Relaxed structures from a DFT study of a Si vacancy near the interface of Al2O3 on 4H-SiC(0001)

They can include metastable forms and reference structures, such as a clean host or a free molecule. Learned potentials proposed many of the starting structures, and made any amorphous part.

A periodic cell (Al50C75H4O81Si74, charge +1, net moment 1 μB), relaxed in r2SCAN:
284
Lattice="11.0974 0 0 -0.4268 11.0892 0 0.2194 0.2714 24.2736" pbc="T T T"
C 8.176 0.789 0.12
C 10.323 3.071 0.223
C 7.311 3.737 0.215
C 4.281 4.429 0.175
C 6.483 6.648 0.223
C 0.435 8.196 0.208
C 5.584 9.62 0.177
C 0.055 0.081 0.29
C 5.174 1.508 0.316
C 3.428 7.505 0.278
C 8.675 8.905 0.256
C 2.587 10.467 0.286
C 2.213 2.326 0.378
C 1.29 5.225 0.373
C 9.457 5.97 0.428
Si 6.484 0.256 0.803
Si 8.603 2.512 0.791
Si 5.606 3.261 0.843
Si 4.739 6.18 0.765
Si 6.889 8.392 0.789
Si 0.458 1.831 0.88
Si 7.727 5.441 0.903
Si 1.702 7.006 0.865
Si 3.924 9.199 0.902
Si 0.872 9.887 0.881
Si 8.998 10.673 0.851
Si 3.492 1.062 0.985
Si 2.638 4.046 1
Si 9.911 7.69 0.987
Si 10.703 4.731 1.051
C 6.473 0.289 2.73
C 8.601 2.514 2.729
C 4.739 6.216 2.711
C 6.906 8.431 2.717
C 3.48 1.047 2.832
C 0.495 1.795 2.778
C 5.605 3.259 2.755
C 2.622 4.016 2.848
C 7.731 5.464 2.794
C 1.753 6.959 2.775
C 9.88 7.699 2.844
C 3.896 9.197 2.782
C 0.916 9.916 2.777
C 9.023 10.659 2.755
C 10.719 4.734 2.883
Si 1.763 0.549 3.416
Si 9.872 1.295 3.388
Si 6.894 2.019 3.37
Si 3.917 2.779 3.438
Si 8.997 4.229 3.431
Si 6.018 4.984 3.395
Si 3.05 5.751 3.416
Si 8.158 7.198 3.41
Si 5.188 7.937 3.364
Si 2.192 8.683 3.41
Si 10.3 9.434 3.414
Si 7.318 10.154 3.38
Si 4.354 10.901 3.423
Si 0.915 3.505 3.456
Si 0.063 6.473 3.458
C 1.773 0.547 5.308
C 9.879 1.297 5.292
C 6.892 2.021 5.291
C 3.909 2.765 5.325
C 0.92 3.507 5.333
C 9.012 4.245 5.322
C 6.021 4.98 5.304
C 3.051 5.735 5.313
C 0.063 6.472 5.335
C 8.156 7.207 5.31
C 5.181 7.935 5.282
C 2.2 8.682 5.307
C 10.303 9.435 5.307
C 7.318 10.154 5.293
C 4.35 10.899 5.325
Si 6.487 0.3 5.942
Si 3.485 1.037 5.938
Si 0.494 1.778 5.922
Si 8.592 2.519 5.917
Si 5.614 3.251 5.94
Si 2.632 4.006 5.939
Si 10.729 4.743 5.936
Si 7.728 5.481 5.929
Si 4.755 6.216 5.94
Si 1.773 6.961 5.945
Si 9.868 7.706 5.925
Si 6.874 8.436 5.934
Si 3.911 9.168 5.936
Si 0.919 9.909 5.923
Si 9.019 10.665 5.913
C 3.49 1.028 7.827
C 0.501 1.776 7.803
C 8.602 2.543 7.816
C 5.617 3.237 7.843
C 2.634 3.998 7.825
C 10.736 4.749 7.82
C 7.734 5.489 7.816
C 4.756 6.207 7.84
C 1.772 6.953 7.831
C 9.864 7.71 7.806
C 6.86 8.444 7.838
C 3.908 9.17 7.836
C 0.92 9.895 7.807
C 9.031 10.664 7.816
C 6.504 0.3 7.869
Si 2.212 2.271 8.434
Si 10.323 3.019 8.41
Si 9.442 5.989 8.435
Si 0.479 8.172 8.447
Si 8.571 8.931 8.428
Si -0.342 11.134 8.41
Si 8.213 0.828 8.468
Si 5.206 1.496 8.486
Si 7.309 3.78 8.453
Si 4.342 4.471 8.475
Si 1.352 5.225 8.454
Si 6.458 6.712 8.479
Si 3.478 7.442 8.473
Si 5.595 9.687 8.517
Si 2.615 10.393 8.454
C 2.203 2.27 10.33
C 10.305 2.992 10.292
C 9.45 6.009 10.309
C 0.47 8.153 10.345
C 8.534 8.97 10.304
C 10.741 11.132 10.294
C 5.226 1.366 10.384
C 7.316 3.759 10.362
C 4.354 4.414 10.386
C 1.345 5.193 10.353
C 6.457 6.727 10.378
C 3.459 7.412 10.375
C 2.574 10.387 10.351
C 5.517 9.786 10.452
Si 8.593 2.485 10.773
Si 9.046 10.648 10.841
Si 3.447 1.019 10.938
Si 0.498 1.77 10.891
Si 10.71 4.746 10.924
Si 5.642 3.147 11.008
Si 2.626 3.974 10.968
Si 7.792 5.541 11.039
Si 4.764 6.178 10.983
Si 1.749 6.902 10.976
Si 9.848 7.732 10.959
Si 6.829 8.494 11.046
Si 3.825 9.143 11.013
Si 0.891 9.863 10.954
C 5.959 0.141 11.063
O 5.974 0.182 12.426
H 0.495 1.725 12.364
O 8.403 2.225 12.385
O 8.942 10.829 12.429
O 10.634 4.72 12.509
H 4.723 6.158 12.476
O 3.448 1.098 12.593
O 1.815 6.853 12.639
O 9.731 7.917 12.609
O 6.901 8.296 12.631
O 0.833 9.676 12.599
O 5.676 3.09 12.653
O 2.666 3.961 12.652
O 8.067 5.688 12.675
O 3.622 9.218 12.661
Al 9.516 1.09 13.647
Al 7.026 2.445 13.631
Al 8.112 7.466 13.579
Al 4.156 10.921 13.558
Al 9.379 4.327 13.653
Al 2.047 8.491 13.662
Al 10.219 9.401 13.713
Al 3.522 2.646 13.76
Al 2.518 5.411 13.931
O 10.219 2.702 14.064
O 10.464 11.161 14.298
O 7.887 1.05 14.512
O 7.78 3.825 14.517
O 4.763 1.613 14.597
O 8.718 8.936 14.613
O 2.684 10.221 14.628
O 1.98 1.825 14.691
O 2.876 7.068 14.736
O 3.813 4.274 14.765
O 0.484 8.759 14.786
Al 1.074 11.12 14.826
O 1.188 4.597 14.95
Al 0.588 2.882 14.997
O 9.747 5.373 15.053
O 5.191 10.339 15.11
O 7.578 6.858 15.23
Al 7.876 5.169 15.73
Al 6.664 11.167 15.716
Al 0.115 5.551 16.007
Al 3.845 9.603 16.071
Al 8.14 8.415 16.223
Al 4.719 1.363 16.306
Al 4.404 4.392 16.415
Al 2.843 7.17 16.497
O 10.937 2.412 16.581
Al 0.383 8.631 16.615
O 0.602 10.774 16.571
O 6.225 4.382 16.691
O 0.986 6.909 16.67
O 6.409 1.424 16.806
O 4.518 7.984 16.844
O 2.308 8.905 16.83
O 7.373 10.047 16.877
O 9.704 8.478 17.136
O 3.515 11.087 17.067
O 4.059 2.779 17.166
O 8.854 5.067 17.296
O 3.24 5.533 17.27
Al 0.236 1.004 17.583
O 0.316 4.724 17.642
Al 6.849 2.96 17.674
Al 10.02 3.582 17.736
O 7.289 7.459 17.71
Al 1.924 10.469 17.84
O 8.527 2.631 18.079
Al 5.623 7.778 18.216
O 1.866 1.132 18.361
Al 1.858 5.195 18.417
Al 8.641 6.488 18.355
O 9.663 11.22 18.523
Al 3.284 2.151 18.625
O 0.578 9.101 18.585
Al 7.111 10.317 18.665
O 5.536 9.488 18.876
Al 9.893 9.109 18.968
O 10.665 2.578 19.171
O 2.367 3.588 19.214
O 6.161 3.472 19.334
Al 9.146 1.451 19.385
O 9.823 7.256 19.409
O 2.674 10.023 19.355
O 7.364 0.822 19.522
O 4.608 1.197 19.476
O 5.361 6.462 19.52
O 8.177 9.311 19.598
O 1.679 6.459 19.681
Al 4.297 10.472 19.666
O 8.141 5.51 19.756
Al 1.774 8.441 19.826
Al 6.479 5.122 19.949
Al 1.004 2.848 20.116
Al 5.926 2.058 20.447
O 3.381 8.144 20.593
Al 9.436 6.297 20.917
O 10.201 9.716 20.925
O 1.523 1.377 21.034
Al 4.42 6.904 21.066
O 9.623 1.178 21.183
O 0.653 4.192 21.176
Al 1.501 5.822 21.427
Al 8.517 9.193 21.397
O 4.513 10.336 21.431
Al 11.16 0.268 21.483
O 1.361 9.097 21.518
O 4.426 2.569 21.594
O 3.416 5.479 21.599
O 11.02 6.851 21.735
O 8.279 7.405 21.7
O 7.211 2.346 21.78
O 6.448 5.15 21.782
O 5.729 7.889 21.854
O 9.245 4.7 22.017
Al 3.024 9.338 22.039
O 7.274 10.373 21.959
Al 2.991 1.446 22.125
Al 8.27 0.952 22.377
Al 7.658 3.962 22.522
Al -0.002 8.522 22.535
Al 5.758 9.611 22.482
Al 3.942 4.073 22.614
Al 6.886 6.794 22.567
Al 10.837 4.21 22.737
O 2.757 10.965 23.034
O 0.382 0.359 23.137
O 3.518 8.042 23.121
O 9.372 9.149 23.11
O 2.611 2.821 23.176
O 1.228 5.256 23.216
H 5.368 1.771 23.496
H 9.724 6.29 23.614

A periodic cell (Al50C75H4O81Si74, charge +1, net moment 1 μB), relaxed in r2SCAN:
284
Lattice="11.0974 0 0 -0.4268 11.0892 0 0.2194 0.2714 24.2736" pbc="T T T"
C 8.172 0.782 0.116
C 10.318 3.064 0.215
C 7.306 3.732 0.205
C 4.273 4.428 0.169
C 6.475 6.643 0.215
C 0.426 8.192 0.198
C 5.577 9.617 0.173
C 0.049 0.077 0.274
C 5.169 1.506 0.305
C 3.418 7.508 0.269
C 8.668 8.897 0.253
C 2.575 10.471 0.269
C 2.206 2.327 0.363
C 1.281 5.221 0.362
C 9.452 5.963 0.417
Si 6.481 0.251 0.796
Si 8.6 2.505 0.784
Si 5.605 3.258 0.836
Si 4.736 6.175 0.762
Si 6.883 8.384 0.785
Si 0.456 1.828 0.878
Si 7.723 5.433 0.893
Si 1.697 7.001 0.864
Si 3.92 9.197 0.899
Si 0.87 9.876 0.877
Si 8.991 10.664 0.852
Si 3.489 1.062 0.976
Si 2.637 4.042 0.997
Si 10.698 4.721 1.047
Si 9.908 7.679 0.982
C 6.466 0.288 2.716
C 8.596 2.512 2.718
C 5.598 3.261 2.743
C 4.73 6.217 2.699
C 6.902 8.428 2.705
C 9.022 10.657 2.747
C 3.47 1.05 2.819
C 0.49 1.793 2.77
C 2.614 4.016 2.841
C 7.728 5.461 2.779
C 1.747 6.956 2.768
C 9.879 7.694 2.833
C 3.886 9.196 2.77
C 0.911 9.915 2.764
C 10.715 4.73 2.876
Si 1.755 0.548 3.413
Si 9.869 1.293 3.386
Si 6.891 2.018 3.359
Si 3.912 2.78 3.432
Si 8.994 4.226 3.425
Si 6.017 4.986 3.384
Si 3.046 5.749 3.416
Si 8.159 7.191 3.4
Si 5.185 7.937 3.355
Si 2.185 8.68 3.406
Si 10.299 9.427 3.41
Si 7.314 10.152 3.369
Si 4.344 10.902 3.408
Si 0.909 3.5 3.458
Si 0.058 6.465 3.457
C 1.762 0.547 5.301
C 9.874 1.296 5.284
C 6.884 2.025 5.268
C 3.904 2.771 5.313
C 0.915 3.502 5.332
C 9.01 4.244 5.307
C 6.022 4.992 5.282
C 3.047 5.735 5.307
C 0.062 6.464 5.331
C 8.163 7.202 5.289
C 5.18 7.942 5.262
C 2.19 8.679 5.295
C 10.306 9.428 5.292
C 7.313 10.156 5.268
C 4.33 10.901 5.294
Si 6.464 0.298 5.906
Si 3.471 1.041 5.924
Si 0.483 1.777 5.937
Si 8.585 2.524 5.913
Si 5.616 3.267 5.917
Si 2.623 4.006 5.942
Si 10.723 4.737 5.945
Si 7.732 5.482 5.922
Si 4.753 6.226 5.925
Si 1.767 6.958 5.946
Si 9.871 7.703 5.925
Si 6.884 8.434 5.906
Si 3.898 9.172 5.914
Si 0.913 9.91 5.93
Si 9.022 10.654 5.903
C 6.463 0.296 7.809
C 3.476 1.041 7.806
C 0.491 1.774 7.82
C 8.585 2.533 7.79
C 5.624 3.272 7.802
C 2.626 4.001 7.827
C 10.728 4.737 7.825
C 7.745 5.488 7.805
C 4.758 6.227 7.815
C 1.77 6.949 7.83
C 9.875 7.705 7.802
C 6.889 8.433 7.787
C 3.894 9.175 7.802
C 0.921 9.902 7.813
C 9.027 10.651 7.777
Si 8.175 0.796 8.396
Si 5.193 1.54 8.421
Si 10.293 3.004 8.437
Si 4.337 4.499 8.447
Si 9.449 5.988 8.448
Si 8.588 8.933 8.432
Si 5.606 9.652 8.437
Si 10.734 11.129 8.436
Si 2.204 2.273 8.455
Si 7.322 3.779 8.455
Si 1.339 5.224 8.466
Si 6.468 6.715 8.453
Si 3.474 7.455 8.46
Si 0.484 8.177 8.454
Si 2.622 10.411 8.452
C 8.338 0.852 10.22
C 5.077 1.676 10.267
C 10.286 2.997 10.317
C 4.334 4.504 10.342
C 9.466 6.006 10.319
C 6.475 6.713 10.339
C 0.492 8.162 10.347
C 8.59 8.937 10.313
C 5.558 9.462 10.285
C 10.748 11.111 10.322
C 2.21 2.279 10.368
C 7.331 3.814 10.378
C 1.336 5.207 10.373
C 3.457 7.449 10.363
C 2.619 10.422 10.361
Si 0.479 1.76 10.911
Si 8.562 2.525 10.916
Si 9.012 10.644 10.921
Si 3.494 1.046 10.991
Si 5.641 3.3 10.962
Si 2.633 4.006 10.962
Si 10.697 4.731 10.957
Si 7.801 5.554 11.045
Si 4.773 6.238 10.961
Si 1.754 6.921 10.978
Si 9.871 7.723 10.971
Si 6.912 8.439 11.024
Si 3.881 9.18 10.986
Si 0.919 9.873 10.964
H 0.506 1.715 12.386
O 10.558 4.657 12.537
H 4.75 6.208 12.45
O 9.063 10.722 12.549
O 8.44 2.431 12.565
O 5.587 3.232 12.62
O 2.769 4.028 12.642
O 1.827 6.874 12.641
O 9.751 7.896 12.622
O 6.924 8.299 12.616
O 3.814 9.301 12.625
O 0.902 9.671 12.606
O 3.652 1.144 12.657
O 7.991 5.715 12.673
O 6.184 0.596 12.829
Al 4.227 10.852 13.521
Al 4.006 2.955 13.603
Al 8.112 7.419 13.578
Al 6.856 2.281 13.717
Al 9.332 4.077 13.673
Al 1.963 8.48 13.715
Al 10.152 9.429 13.71
Al 9.559 1.038 13.753
Al 2.529 5.448 13.944
O 10.321 2.608 14.141
O 10.486 11.117 14.402
O 7.956 0.985 14.611
O 7.714 3.731 14.585
O 8.687 8.9 14.63
O 2.692 10.147 14.611
O 5.08 2.026 14.711
O 3.912 4.45 14.745
O 2.849 7.11 14.742
O 0.439 8.734 14.787
O 2.027 1.712 14.88
Al 1.092 11.092 14.885
O 1.243 4.572 14.963
Al 0.692 2.824 15.065
O 9.738 5.214 15.053
O 7.606 6.809 15.246
O 5.139 10.463 15.152
Al 7.908 5.111 15.72
Al 6.669 11.177 15.808
Al 0.108 5.503 15.985
Al 3.807 9.619 16.079
Al 8.129 8.374 16.231
Al 4.717 1.405 16.288
Al 4.431 4.411 16.428
Al 2.826 7.171 16.503
O 10.944 2.396 16.638
O 0.96 6.891 16.649
Al 0.357 8.618 16.615
O 0.575 10.691 16.619
O 6.224 4.393 16.759
O 4.518 8.01 16.827
O 6.385 1.378 16.915
O 2.295 8.891 16.863
O 7.353 10.006 16.915
O 3.455 11.128 17.037
O 4.038 2.803 17.173
O 9.688 8.459 17.157
O 8.862 5.053 17.318
O 3.241 5.548 17.279
Al 0.218 0.952 17.568
O 0.322 4.707 17.64
Al 6.841 2.955 17.687
O 7.279 7.441 17.722
Al 10.016 3.572 17.751
Al 1.904 10.456 17.864
O 8.515 2.613 18.085
Al 5.616 7.777 18.203
O 1.828 1.115 18.386
Al 1.855 5.181 18.409
Al 8.631 6.467 18.358
Al 3.26 2.134 18.602
O 0.564 9.074 18.622
O 9.647 11.222 18.551
Al 7.106 10.307 18.695
O 5.528 9.477 18.896
Al 9.883 9.068 18.974
O 10.612 2.62 19.239
O 2.359 3.575 19.216
Al 9.137 1.461 19.401
O 6.156 3.454 19.355
O 9.812 7.233 19.42
O 2.675 10.009 19.363
O 4.584 1.189 19.484
O 5.349 6.452 19.509
O 7.353 0.807 19.57
O 8.175 9.295 19.618
O 1.678 6.446 19.681
Al 4.292 10.472 19.669
O 8.124 5.503 19.77
Al 1.769 8.421 19.827
Al 6.463 5.108 19.937
Al 0.994 2.841 20.11
Al 5.925 2.035 20.443
O 3.372 8.13 20.601
Al 9.424 6.281 20.919
O 1.511 1.369 21.041
Al 4.419 6.887 21.042
O 10.199 9.689 20.957
O 9.616 1.154 21.203
O 0.668 4.183 21.188
Al 1.499 5.813 21.418
Al 8.507 9.179 21.407
O 4.505 10.33 21.436
Al 11.155 0.255 21.475
O 1.36 9.09 21.52
O 4.425 2.558 21.603
O 3.414 5.473 21.599
O 11.015 6.838 21.738
O 8.277 7.391 21.717
O 7.202 2.333 21.792
O 6.431 5.138 21.781
O 5.717 7.874 21.851
O 9.241 4.686 22.017
Al 3.021 9.331 22.026
O 7.264 10.354 21.972
Al 2.987 1.446 22.111
Al 8.256 0.937 22.372
Al 7.65 3.951 22.509
Al -0.017 8.52 22.512
Al 5.746 9.594 22.477
Al 3.945 4.067 22.602
Al 6.874 6.778 22.559
Al 10.835 4.2 22.727
O 2.747 10.964 23.032
O 0.385 0.35 23.136
O 3.514 8.052 23.127
O 9.36 9.145 23.12
O 2.602 2.82 23.171
O 1.225 5.254 23.219
H 5.362 1.772 23.485
H 9.724 6.283 23.604

A periodic cell (Al50C75H4O81Si74, charge -1, net moment 1 μB), relaxed in r2SCAN:
284
Lattice="11.0974 0 0 -0.4268 11.0892 0 0.2194 0.2714 24.2736" pbc="T T T"
C 8.164 0.784 0.116
C 10.315 3.07 0.217
C 7.301 3.735 0.2
C 4.269 4.428 0.165
C 6.47 6.645 0.213
C 0.424 8.195 0.2
C 5.569 9.616 0.174
C 0.043 0.079 0.286
C 5.162 1.508 0.307
C 3.416 7.507 0.278
C 8.662 8.9 0.259
C 2.573 10.468 0.275
C 2.2 2.327 0.369
C 1.281 5.226 0.369
C 9.45 5.969 0.417
Si 6.471 0.254 0.796
Si 8.594 2.51 0.782
Si 5.597 3.262 0.834
Si 4.727 6.18 0.76
Si 6.877 8.39 0.784
Si 8.988 10.672 0.85
Si 0.447 1.83 0.877
Si 7.719 5.439 0.889
Si 1.691 7.007 0.862
Si 3.909 9.201 0.899
Si 0.861 9.887 0.875
Si 3.479 1.064 0.974
Si 2.627 4.046 0.994
Si 10.696 4.731 1.046
Si 9.903 7.689 0.983
C 6.465 0.294 2.715
C 8.597 2.519 2.715
C 5.598 3.268 2.741
C 4.731 6.223 2.699
C 6.902 8.435 2.704
C 9.021 10.664 2.747
C 3.469 1.057 2.818
C 0.489 1.801 2.771
C 2.615 4.023 2.84
C 7.729 5.468 2.775
C 1.747 6.964 2.769
C 9.88 7.701 2.834
C 3.885 9.204 2.771
C 0.912 9.922 2.767
C 10.717 4.739 2.875
Si 1.754 0.555 3.414
Si 9.868 1.301 3.387
Si 6.89 2.028 3.356
Si 3.911 2.788 3.431
Si 8.995 4.235 3.423
Si 6.016 4.997 3.381
Si 3.045 5.758 3.413
Si 8.16 7.2 3.397
Si 5.182 7.947 3.353
Si 2.183 8.689 3.408
Si 10.3 9.437 3.411
Si 7.314 10.161 3.368
Si 4.342 10.91 3.408
Si 0.909 3.509 3.457
Si 0.061 6.476 3.458
C 1.766 0.558 5.301
C 9.878 1.306 5.284
C 6.889 2.039 5.262
C 3.908 2.783 5.312
C 0.919 3.512 5.331
C 9.015 4.255 5.304
C 6.026 5.007 5.278
C 3.051 5.747 5.305
C 0.068 6.476 5.332
C 8.169 7.213 5.283
C 5.183 7.956 5.26
C 2.193 8.691 5.298
C 10.31 9.439 5.294
C 7.318 10.169 5.266
C 4.333 10.914 5.292
Si 6.469 0.316 5.905
Si 3.476 1.053 5.927
Si 0.488 1.786 5.94
Si 8.59 2.534 5.913
Si 5.621 3.282 5.915
Si 2.628 4.018 5.942
Si 10.729 4.748 5.945
Si 7.737 5.493 5.92
Si 4.757 6.242 5.926
Si 9.877 7.714 5.927
Si 6.893 8.445 5.901
Si 3.903 9.187 5.918
Si 0.919 9.922 5.936
Si 9.026 10.666 5.907
Si 1.776 6.971 5.952
C 6.47 0.322 7.797
C 3.482 1.058 7.805
C 0.499 1.786 7.822
C 8.594 2.545 7.788
C 5.631 3.295 7.793
C 2.634 4.018 7.825
C 10.738 4.752 7.822
C 7.753 5.503 7.798
C 4.762 6.25 7.814
C 1.782 6.968 7.836
C 9.884 7.719 7.801
C 6.901 8.448 7.772
C 3.903 9.198 7.804
C 0.929 9.918 7.82
C 9.034 10.665 7.78
Si 8.179 0.81 8.406
Si 5.199 1.566 8.424
Si 10.303 3.018 8.436
Si 4.347 4.521 8.446
Si 9.457 6 8.446
Si 6.478 6.731 8.448
Si 8.596 8.948 8.431
Si 5.629 9.678 8.419
Si 10.742 11.141 8.448
Si 2.214 2.29 8.458
Si 7.332 3.792 8.451
Si 1.349 5.242 8.469
Si 3.487 7.485 8.478
Si 0.492 8.192 8.46
Si 2.63 10.433 8.469
C 8.341 0.857 10.232
C 5.07 1.725 10.249
C 5.601 9.498 10.242
C 10.3 3.014 10.31
C 4.341 4.54 10.334
C 9.475 6.014 10.317
C 6.488 6.721 10.327
C 8.601 8.948 10.311
C 10.757 11.12 10.338
C 2.211 2.305 10.367
C 7.347 3.82 10.366
C 1.347 5.233 10.373
C 3.475 7.503 10.393
C 0.497 8.175 10.351
C 2.625 10.454 10.383
Si 0.489 1.777 10.909
Si 8.578 2.536 10.915
Si 9.014 10.654 10.932
Si 3.51 1.092 11.002
Si 5.65 3.325 10.95
Si 2.645 4.031 10.954
Si 10.708 4.746 10.957
Si 7.798 5.561 11.031
Si 4.785 6.266 10.958
Si 1.771 6.948 10.983
Si 9.869 7.73 10.967
Si 6.91 8.446 10.996
Si 3.944 9.257 10.993
Si 0.929 9.878 10.993
H 0.523 1.733 12.383
H 4.767 6.229 12.447
O 10.579 4.668 12.539
O 8.541 2.495 12.57
O 5.629 3.35 12.602
O 2.785 4.048 12.637
O 1.813 6.875 12.649
O 9.721 7.888 12.618
O 6.908 8.309 12.591
O 4.046 9.508 12.595
O 0.867 9.613 12.632
O 9.083 10.721 12.564
O 3.697 1.22 12.665
O 7.967 5.738 12.653
O 6.412 0.775 12.785
Al 4.599 11.037 13.33
Al 4.105 3.004 13.555
Al 8.075 7.408 13.553
Al 6.93 2.249 13.665
Al 9.384 4.01 13.669
Al 10.103 9.393 13.721
Al 9.606 1.007 13.798
Al 1.791 8.387 13.814
Al 2.524 5.41 13.954
O 10.405 2.572 14.143
O 10.517 11.053 14.421
O 7.755 3.718 14.573
O 8.614 8.91 14.622
O 2.53 9.928 14.647
O 8.099 1.034 14.75
O 5.122 2.088 14.705
O 3.926 4.462 14.738
O 2.771 7.049 14.777
O 0.277 8.542 14.824
Al 1.113 11.049 14.906
O 2.042 1.645 14.99
O 1.265 4.526 15
Al 0.73 2.78 15.118
O 9.767 5.171 15.055
O 5.079 10.57 15.134
O 7.618 6.781 15.238
Al 7.945 5.086 15.697
Al 6.682 11.194 15.795
Al 0.116 5.462 16.001
Al 3.745 9.599 15.99
Al 4.702 1.341 16.215
Al 8.097 8.354 16.221
Al 4.435 4.364 16.417
Al 2.824 7.134 16.53
O 0.541 10.605 16.63
O 10.918 2.35 16.66
O 0.956 6.829 16.731
Al 0.322 8.553 16.652
O 6.219 4.366 16.761
O 4.517 7.997 16.769
O 6.35 1.343 16.93
O 2.279 8.825 16.927
O 7.307 9.978 16.908
O 3.401 11.09 16.998
O 4.025 2.753 17.14
O 9.644 8.412 17.179
O 8.867 5.042 17.317
O 3.255 5.513 17.294
Al 0.193 0.885 17.548
Al 6.81 2.92 17.674
O 0.316 4.648 17.65
O 7.251 7.417 17.712
Al 9.994 3.538 17.759
Al 1.89 10.41 17.858
O 8.486 2.593 18.09
Al 5.588 7.764 18.17
Al 8.62 6.463 18.345
O 1.796 1.075 18.37
Al 1.843 5.163 18.399
Al 3.234 2.094 18.561
O 0.527 9.041 18.644
O 9.614 11.197 18.551
Al 7.071 10.287 18.685
O 5.494 9.452 18.888
Al 9.85 9.056 18.992
O 2.344 3.54 19.199
O 10.569 2.614 19.269
Al 9.11 1.442 19.404
O 6.134 3.436 19.353
O 9.788 7.22 19.429
O 2.644 9.999 19.377
O 4.557 1.168 19.475
O 5.328 6.442 19.496
O 7.325 0.784 19.573
O 8.139 9.28 19.624
O 1.666 6.421 19.684
Al 4.267 10.454 19.664
O 8.104 5.495 19.761
Al 1.746 8.401 19.831
Al 6.445 5.095 19.92
Al 0.975 2.826 20.1
Al 5.898 2.019 20.437
O 3.349 8.114 20.605
Al 9.405 6.267 20.918
O 10.175 9.682 20.949
O 1.491 1.357 21.034
Al 4.408 6.877 21.033
O 9.589 1.131 21.204
O 0.665 4.167 21.19
Al 1.491 5.799 21.42
Al 8.488 9.169 21.414
O 4.494 10.312 21.428
Al 11.134 0.245 21.483
O 1.34 9.078 21.524
O 4.411 2.544 21.599
O 3.41 5.461 21.595
O 11 6.827 21.735
O 8.264 7.378 21.721
O 7.184 2.322 21.788
O 6.42 5.128 21.771
O 5.707 7.861 21.84
O 9.232 4.674 22.01
Al 3.002 9.328 22.03
O 7.245 10.34 21.98
Al 2.963 1.439 22.109
Al 8.236 0.926 22.379
Al 7.638 3.941 22.504
Al -0.027 8.505 22.525
Al 5.725 9.578 22.483
Al 3.936 4.057 22.604
Al 6.858 6.766 22.559
Al 10.831 4.199 22.73
O 2.742 10.962 23.024
O 0.379 0.353 23.135
O 3.518 8.059 23.127
O 9.353 9.139 23.118
O 2.593 2.817 23.167
O 1.221 5.254 23.215
H 5.355 1.772 23.486
H 9.724 6.289 23.604
